{"compound": "Mn3Fe intermetallic", "space_group": "I4/mmm, No. 139", "system": "(100) face, 3.5 Å thick film", "method": "PBEsol", "remark": "doubtful", "density of states within about 0.2 eV of the Fermi level [states/eV per atom]": 1.074, "spin polarisation near the Fermi level [%]": -34.61, "largest spin moment on one atom [μB]": 3.738}
{"compound": "Mg2LaAu4Zn intermetallic", "space_group": "R-3m, No. 166", "system": "(10-10) face, 6.5 Å thick film", "method": "HSE06", "density of states within about 0.2 eV of the Fermi level [states/eV per atom]": 0.310}
{"compound": "IrCoNi2Al4 intermetallic", "space_group": "I4mm, No. 107", "method": "vdW-DF-cx", "density of states within about 0.2 eV of the Fermi level [states/eV per atom]": 0.539}
{"compound": "La3Ru2Cu4", "space_group": "C2/m", "system": "(001) surface, 8.0 Å film", "method": "PBEsol", "density of states within about 0.2 eV of the Fermi level [states/eV per atom]": 0.460}
{"compound": "lanthanum nickel indium germanide La3NiIn3Ge2", "space_group": "P-62m, No. 189", "system": "(10-10) face, 19.4 Å thick film", "method": "r2SCAN", "density of states within about 0.2 eV of the Fermi level [states/eV per atom]": 0.508}
{"compound": "MgHfZrAg intermetallic", "system": "(110)-oriented slab, ca. 9 Å thick", "method": "LDA", "density of states within about 0.2 eV of the Fermi level [states/eV per atom]": 0.922}
{"compound": "Sr2PdAl intermetallic", "space_group": "R3m, No. 160", "system": "(11-20) face, 4.4 Å thick film", "method": "r2SCAN", "remark": "doubtful", "density of states within about 0.2 eV of the Fermi level [states/eV per atom]": 0.697}
{"compound": "BaLa3 intermetallic", "space_group": "P4/mmm, No. 123", "method": "rMGGAC", "density of states within about 0.2 eV of the Fermi level [states/eV per atom]": 1.627, "mean Fermi velocity [10⁵ m/s]": 2.723}
{"compound": "scandium bismuth selenide Sc6BiSe3", "space_group": "P2_1/m, No. 11", "system": "(010) face, 7.7 Å thick film", "method": "PBEsol", "density of states within about 0.2 eV of the Fermi level [states/eV per atom]": 1.166}
{"compound": "ScAuAgGa intermetallic", "system": "(110)-oriented slab, ca. 9 Å thick", "method": "PBEsol", "density of states within about 0.2 eV of the Fermi level [states/eV per atom]": 0.532}
{"compound": "WRh2Co intermetallic", "system": "(100)-oriented slab, approximately 8 Å in thickness, {0001}-oriented in the parent hexagonal frame, iridium in place of the outermost cobalt", "method": "rev-vdW-DF2", "density of states within about 0.2 eV of the Fermi level [states/eV per atom]": 0.912, "spin polarisation near the Fermi level [%]": 1.19, "largest spin moment on one atom [μB]": 0.861}
{"compound": "manganese silicide Mn5Si", "space_group": "P-62m, No. 189", "system": "(10-10) face, 3.7 Å thick film", "method": "PBEsol", "remark": "doubtful", "density of states within about 0.2 eV of the Fermi level [states/eV per atom]": 1.080, "spin polarisation near the Fermi level [%]": -14.91, "largest spin moment on one atom [μB]": 3.063}
{"compound": "Ag4Cu intermetallic", "space_group": "I4/m, No. 87", "method": "HSE06", "density of states within about 0.2 eV of the Fermi level [states/eV per atom]": 0.229}
{"compound": "D022 NbAl3", "space_group": "I4/mmm", "system": "(100) surface, 3.8 Å film", "method": "rev-vdW-DF2", "density of states within about 0.2 eV of the Fermi level [states/eV per atom]": 0.968}
{"compound": "Al2AsP", "space_group": "P-6m2, No. 187", "system": "(11-20) face, 7.3 Å thick film", "method": "PBEsol+D3(BJ)", "density of states within about 0.2 eV of the Fermi level [states/eV per atom]": 0.246}
{"compound": "Ti4TaRu intermetallic", "space_group": "C2/m, No. 12", "system": "(010) face, 4.5 Å thick film", "method": "HSE06", "density of states within about 0.2 eV of the Fermi level [states/eV per atom]": 0.999}